First-principles data

Compound, Space group, System, Functional, Remark, Result
β-Ga2O3 (C2/m) with Ti on 1.67% of the Ga sites (6.3×10²⁰ cm⁻³), -, "periodic array of neutral dopants, site beside 6 O, at the undoped r2SCAN lattice, no spin-orbit coupling", r2SCAN meta-GGA, "not checked against measurements; dopant states pin the Fermi level, so the carrier count is an estimate", mean position of the second-lowest majority-spin-channel Ti-d state in the conduction band with respect to the valence-band top 4.42 eV; second-lowest majority-spin Ti d resonant band minimum in the conduction band relative to the VBM 4.28 eV; top of the second-lowest spin-majority Ti d sub-band lying in the conduction band relative to the valence band maximum 4.54 eV; occupation of the second-lowest Ti-d state within the conduction band (majority-spin channel) 0.0 %; second-lowest majority-spin Ti d conduction-band level weight on Ti 77 %
C2H5-precovered Mo(110) (3.6 C2H5 per nm²) with adsorbed MoOF4, -, A = 1.12 nm², optB88-vdW//rev-vdW-DF2, "the same calculation in rev-vdW-DF2 missed its lab check on clean surfaces; the layer rearranges into a higher form than its reference, and a lower one may exist; it may split as it lands", adsorption energy ΔE_ads (exothermic negative) -3.72 eV; ΔE_ads relative to the clean surface (positive = weaker adsorption) -0.02 eV
Si2H6* + Br* ⟶ SiH3SiH2* + HBr* over the Si-terminated tetragonal-phase MoSi2(112) slab precovered with 6.5 Br atoms per nm², -, A = 1.24 nm², optB88-vdW//rev-vdW-DF2, "not checked against measurements; the surface itself rearranges; the layer rearranges into a higher form than its reference, and a lower one may exist; the layer has a lower arrangement that the search missed", "reaction energy E_rxn, non-interacting separate adsorbates 1.03 eV"
reaction RhCp(CO)2* + O* → Rh(CO)2* + cyclo[CH(O)CHCHCHCH]* on Rh(211), -, -, rev-vdW-DF2, "the barrier may be far too high, as the path may not begin at the reactant's lowest pose", stretched Rh-C bond length in the TS geometry (bond breaking) 2.73 Å; r(C···O) of the newly forming bond in the transition structure 2.02 Å; TS imaginary mode frequency with a frozen slab (absolute value) 365 cm⁻¹; total net Bader charge of the adsorbed species in the TS geometry -0.95 e; ZPVE correction to the forward barrier height -0.01 eV
amorphous HfOF2 (a-HfOF2), -, "reaction Hf(acac)3* + F* → Hf vacancy + HfF(acac)3(g) at a top Hf atom (originally bonded to 6 F), cell area 1.39 nm²", rev-vdW-DF2//r²SCAN+rVV10, not checked against measurements; a state may be metastable; crowded by its periodic images; one site of one small amorphous model, desorption energy of the etching product 2.85 eV
gaseous Zr(NEt2)2, -, name: bis(diethylamido)zirconium, binary-encounter-Bethe (BEB) theory on G0W0 levels//ωB97X-D3(BJ), not checked against measurements; a ground state's spin is unsure; spin-contaminated, total electron impact ionisation cross-section at 8 eV 1.77 Å²; total electron impact ionisation cross-section at 10 eV 3.49 Å²; total electron impact ionisation cross-section at 12 eV 5.26 Å²; total electron impact ionisation cross-section at 15 eV 9.08 Å²; total electron impact ionisation cross-section at 20 eV 16.7 Å²; total electron impact ionisation cross-section at 30 eV 27.2 Å²
gaseous PClBr2, -, name: dibromochlorophosphine, binary-encounter-Bethe (BEB) theory on G0W0 levels//ωB97X-D3(BJ), not checked against measurements, Maxwellian electron-impact ionization rate coefficient at T_e = 2 eV 4.4e-16 m³/s; Maxwellian electron-impact ionization rate coefficient at T_e = 3 eV 3.7e-15 m³/s; Maxwellian electron-impact ionization rate coefficient at T_e = 5 eV 2.4e-14 m³/s; Maxwellian electron-impact ionization rate coefficient at T_e = 10 eV 1.2e-13 m³/s
silicon-I, -, "Si self-interstitial complexed with substitutional B (Si_i–B_Si), spin-polarized, total moment 1 μB at charge state 0 and 0 μB at charge state -1", HISS, "one charge is never the lowest (negative U); such barriers missed their lab check, and real ones can be far lower", "classical barrier to electron trapping by the defect in charge state 0, from configuration-coordinate curves 0.02 eV; Marcus barrier for conduction-band electron capture by the 0 charge state 0.01 eV; activation barrier for capture of a hole at charge -1, Marcus model 0.47 eV"
NH2NH adsorbed on Ru(0001) precovered with 1.3 dmpd per nm², -, "1.59 nm² cell, dmpd: 2,4-dimethylpentadienyl", rev-vdW-DF2, this method missed its lab check on clean surfaces, formation energy ΔE_f with respect to gaseous NH3 and H2 0.34 eV
"Hf0.5Zr0.5O2 in the tetragonal P42/nmc structure with Ca replacing 6.25% of the cations, charge-balanced by vacancies on 3.12% of the O sites", -, "Hf15Zr15Ca2O62 SQS supercell, one configuration, matched to the polar phase's (111) plane at 0% biaxial strain, own lowest-energy orientation", HSE06 on r²SCAN+rVV10 geometries, "the same calculation in r2SCAN+rVV10 missed its lab check; the tetragonal cell is distorted, and is tetragonal only on average", relative energy with respect to the ferroelectric Pca2_1 film -13.9 meV per formula unit
the reaction Ru(C6H6)(chd)* → Ru(chd)* + C6H6* on Al-terminated RuAl(100) precovered with 14.9 Al per nm², -, "1.61 nm² cell, chd: 1,3-cyclohexadiene", harmonic transition-state theory on RPBE//rev-vdW-DF2, "the barrier may be too high, as the path starts above the reactants' lowest state; the layer is metastable; DFT didn't follow the whole path; may be too fast, as any rise to the separated fragments isn't counted", log10 of the reactive sticking coefficient at 300 °C -22.2
2×1-reconstructed Ge(100) with each dimer atom terminated by one H, -, "reaction Ge-H* + SiH(NMe2)3 → Ge-NMe2* + SiH2(NMe2)2 (ligand's swap with surface hydrogen), surface supercell of 1.28 nm²", ωB97M-V//r²SCAN+rVV10, not checked against measurements; a lower path may exist, "activation energy from the adsorbed state 1.40 eV; E_TS relative to separated reactants 0.72 eV; E_b,rev referenced to the adsorbed products 0.67 eV; overall energy barrier including desorption (largest rise from any state to a later one) 1.40 eV"
α-cristobalite SiO2(101) surface with 4.9 single silanol groups/nm², -, "reaction O-GaMe2* + N2O → O-GaMe(OMe)* + N2 (oxidant's insertion; following O-H* + GaMe3 → O-GaMe2* + CH4; the grafted Ga is bonded to one O and one OH of the surface), simulation cell of area 1.63 nm²", RPBE//r²SCAN+rVV10, not checked against measurements, binding energy of the reactant to the surface (negative if bound) 0.10 eV; overall reaction energy ΔE (isolated reactants → isolated products) -2.48 eV; relative energy of the adsorbed product state before desorption (separated reactants = 0) -2.37 eV; energy required to desorb the gaseous product -0.10 eV
clean m-HfO2(-111) surface with an adsorbed Ti_5 cluster, -, -, r²SCAN+rVV10, "this method missed its lab check; reactions weren't searched for, so a lower one may exist", energy difference E(surface bonds broken) − E(lowest intact form) -0.02 eV
orthorhombic disilicon dinitride oxide, #36, "Si-site Al complexed with Si-site Al (AlSi–AlSi), charge -1, spin 1/2, about C1 symmetry, nucleus: Al with 1 O at 1.70 Å and 3 N at 1.81 to 1.88 Å, part of the defect, 1.88 Å from the atom with the most spin", HSE06 hybrid DFT, -, ²⁷Al quadrupolar coupling constant 9.18 MHz; electric field gradient asymmetry parameter 0.26; N↑ − N↓ in the atom's Voronoi cell -0.001 electrons; s-orbital spin population in the atom's PAW sphere -0.003 electrons; atomic p spin population ρ_p (PAW sphere) -0.005 electrons; d-orbital spin population in the atom's PAW sphere 0.002 electrons
amorphous phase of In-Ga-Zn-O with 3:2:1 cation stoichiometry, -, "In atom (neighbours O at 2.12, 2.13, 2.15, 2.19, 2.36 and 2.53 Å; nearest metal In at 3.02 Å; 4.49 Å from the defect) at an O vacancy with one H 3.1 Å away (charge 0; as H on metal; the missing O was bonded to 2 In and 2 Ga; the metals nearest to the vacant site are Zn at 2.2 Å, In at 2.2 Å, In at 2.3 Å, In at 2.5 Å and Ga at 3.6 Å)", r2SCAN meta-GGA, a learned potential made the glass; it may ionize in a larger cell; this form is never the stable one in HSE06, s-orbital spin population in the atom's PAW sphere 0.006 electrons; p-electron spin moment of the atom within its PAW sphere 0.001 electrons; d-projected spin population within the atomic PAW sphere 0.000 electrons